Crystal	Case	Theory	Remark	Barrier height [eV]
Si(111), with one H on each top Si atom	etch step (*Si)GeHF2 → *SiF + GeHF(g) (GeHF leaving), 1.15 nm² cell	r2SCAN+rVV10	this method missed its lab check on barriers	1.30